Simulation summary

| crystal | system | method | remark | E_TS − E_IS, with the adsorbed reactant as initial state [eV] |
|---|---|---|---|---|
| dissociation step *Rh(CH2CHCH2)3 → *Rh(CH2CHCH2)2 + *CH2CHCH2 on O/Rh(111) with 10.2 O atoms per nm² already on the surface | surface cell area 1.57 nm² | rev-vdW-DF2 | this method missed its lab check on clean surfaces' barriers; an adsorbed state may be short-lived; the path may rise further; only an estimate, as no saddle converged | 0.24 |